At the PET-OMat-S (machine-learned potential) level, Nb2ReWSe8 (niobium rhenium tungsten selenide) in Cm (remark: doubtful: it includes the strain energy of another functional's geometry) shows an energy relative to the composition-weighted average of NbReSe4 and NbWSe4 in their Pm forms of -13.25 meV/atom.